Simulation summary

| Crystal | System | Functional | Remark | Result |
|---|---|---|---|---|
| otherwise H-covered Si(001)-2×1, strained by −3.0% in its plane | reaction Cl* + H* → HCl(g) (recombinative desorption) at neighbouring atoms of two dimers in one row (Si-Cl and Si-H), 2.22 nm² cell | RPBE//r2SCAN+rVV10 | r2SCAN+rVV10 missed its lab check on barriers; a state with two lone dangling bonds may have a lower, spin-polarized form; the saddle may be that of another motion | activation barrier 2.80 eV; reverse barrier (from the adsorbed products) 0.00 eV; overall barrier (largest rise from any state to a later one, desorption included) 2.80 eV |
| α-quartz SiO2(0001) with 9.7 geminal silanols per nm² | etch step (*O)2SiF2 + COF2(g) → (*O)SiF3 + *OCOF (COF2 breaking the Si-O back bond), 1.44 nm² cell | HSE06-D3(BJ)//r2SCAN+rVV10 | r2SCAN+rVV10 missed its lab check on barriers | activation barrier (from the adsorbed state) 2.78 eV; transition-state energy (relative to the separated reactants) 2.41 eV; reverse barrier 1.58 eV; overall barrier (largest rise from any state to a later one) 2.78 eV |
| (0001)-oriented β-Si3N4 capped with F and NH at respective areal densities of 6.0 and 6.0 per nm² | etch step (*N)2(*NH)SiF + HF(g) + HF(g) → (*N)2SiF2···*NH2 + HF(g) (HF adding across the Si-N back bond (to *NH), with a second HF as the proton's relay), 1.50 nm² cell | HSE06-D3(BJ)//r2SCAN+rVV10 with a CCSD(T) cluster correction | r2SCAN+rVV10 missed its lab check on barriers; a lower path may exist | activation barrier (from the adsorbed state) 1.29 eV; transition-state energy (relative to the separated reactants) 0.68 eV; reverse barrier (from the adsorbed products) 0.63 eV |
| Si0.5Ge0.5(100)-(2×1), with one H on each dimer atom | etch step (*Ge)2(*SiH)GeH + H2O(g) → (*Ge)2GeH(OH) + *SiH2 (H2O breaking the Ge-Si dimer bond), 1.22 nm² cell | ωB97M-V//r2SCAN+rVV10 | r2SCAN+rVV10 missed its lab check on barriers; one random arrangement of the alloy | activation barrier (from the adsorbed state) 1.72 eV; transition-state energy (relative to the separated reactants) 1.46 eV; reverse barrier 1.58 eV; overall barrier (largest rise from any state to a later one) 1.72 eV |